Calculated properties

[SevenNet-l3i5 (machine-learned potential)] Ca2 O6 Ta1 Zr1 (Fm-3m) (remark: without LO-TO splitting): top zone-centre optical mode = 835 cm^-1
[PBEsol+D3] matlockite-type BaFCl (P4/nmm) (remark: without LO-TO splitting): top zone-centre optical mode = 287 cm^-1
[rev-vdW-DF2] HgGeSe (P3m1) (remark: without LO-TO splitting): top zone-centre optical mode = 180 cm^-1
[GGA-PBEsol] Ir1 Ru7 (P4/mmm) (remark: without LO-TO splitting): top zone-centre optical mode = 196 cm^-1
[r2SCAN+D3(BJ)-ATM] C6H4F4Br2As2 (P-1) (remark: without LO-TO splitting): top zone-centre optical mode = 3141 cm^-1
[EAM (force field)] Co1 Fe5 Ni6 (Cmmm) (remark: without LO-TO splitting): top zone-centre optical mode = 303 cm^-1
[PET-OMat-S (machine-learned potential)] Co2Pt2Ni7 (C2/m) (remark: without LO-TO splitting): top zone-centre optical mode = 267 cm^-1
[GGA-PBEsol] Mo3 Ti4 (R-3m) (remark: without LO-TO splitting): top zone-centre optical mode = 240 cm^-1
[GGA-PBEsol] Ca2 O6 Ti1 Zr1 (P4/mmm) (remark: without LO-TO splitting): top zone-centre optical mode = 820 cm^-1
[PET-OMat-S (machine-learned potential)] LiSc4Ru2 (R-3m) (remark: without LO-TO splitting): top zone-centre optical mode = 392 cm^-1
[PET-OMat-S (machine-learned potential)] Al5 Co1 Mn4 (P4/mmm) (remark: without LO-TO splitting): top zone-centre optical mode = 365 cm^-1
[r2SCAN+D3(BJ)] C15H7Cl2N4O2 (P21/c), under 0.5 GPa pressure (remark: without LO-TO splitting): top zone-centre optical mode = 3261 cm^-1
[GGA-PBEsol] Al3 Ti5 (Cmmm) (remark: without LO-TO splitting): top zone-centre optical mode = 320 cm^-1
[GGA-PBEsol] Pb3 S1 Se2 (P-3m1), (0001) biaxial strain, ε = +1.5% (remark: without LO-TO splitting): top zone-centre optical mode = 195 cm^-1
[HSE] Al1 Cu2 W1 (P4/mmm) (remark: without LO-TO splitting): top zone-centre optical mode = 303 cm^-1
[GGA-PBEsol] Co1 Mo2 Ru1 (P4/mmm) (remark: without LO-TO splitting): top zone-centre optical mode = 247 cm^-1
[r²SCAN] Al1 Au1 Se2 (I-42d) (remark: without LO-TO splitting): top zone-centre optical mode = 351 cm^-1
[SevenNet-0 (machine-learned potential)] As2 Cd2 Sr1 (P-3m1), +1.6% uniaxial strain parallel to [0001] (remark: without LO-TO splitting): top zone-centre optical mode = 151 cm^-1
[HSE06+D3] C1 S14 (R-3m), under 0.5 GPa pressure (remark: without LO-TO splitting): top zone-centre optical mode = 1567 cm^-1
[HSE] Ru8 W1 (I4/mmm) (remark: without LO-TO splitting): top zone-centre optical mode = 232 cm^-1
[PET-OMAD-S (machine-learned potential)] Al3 In1 P1 Sb3 (R3m) (remark: without LO-TO splitting): top zone-centre optical mode = 411 cm^-1
[MACE-MPA-0 (machine-learned potential)] Ag3 C6 Cs1 K2 (C2/m) (remark: without LO-TO splitting): top zone-centre optical mode = 1918 cm^-1
[GGA-PBEsol] H6 Li1 Mn1 Rb2 (P-3m1) (remark: without LO-TO splitting): top zone-centre optical mode = 1596 cm^-1
[HSE] Ru1 Ta1 W6 (P4/mmm) (remark: without LO-TO splitting): top zone-centre optical mode = 225 cm^-1
[PET-MAD-S 1.6 (machine-learned potential)] Cd5 S1 Se1 Te3 (R3m) (remark: without LO-TO splitting): top zone-centre optical mode = 264 cm^-1
[PET-OMat-S (machine-learned potential)] As3 B4 Ga1 P2 (R3m) (remark: without LO-TO splitting): top zone-centre optical mode = 759 cm^-1
[GGA-PBEsol] AuIF6 (R-3) (remark: without LO-TO splitting): top zone-centre optical mode = 441 cm^-1
[SevenNet-0 (machine-learned potential)] Ag1 Cs2 F6 Na1 (Fm-3m) (remark: without LO-TO splitting): top zone-centre optical mode = 387 cm^-1
[MACE-MPA-0+D3(BJ) (machine-learned potential)] Au3 Nb1 Se1 Te3 (R3m) (remark: without LO-TO splitting): top zone-centre optical mode = 242 cm^-1
[PET-MAD-S 1.6 (machine-learned potential)] Ge6 Si1 Sn7 (R3m) (remark: without LO-TO splitting): top zone-centre optical mode = 361 cm^-1
[MACE-MPA-0 (machine-learned potential)] Cr1 N4 Nb1 V2 (R3m) (remark: without LO-TO splitting): top zone-centre optical mode = 509 cm^-1
[PET-OMat-S (machine-learned potential)] HgGe2SnSe4 (Cmmm) (remark: without LO-TO splitting): top zone-centre optical mode = 146 cm^-1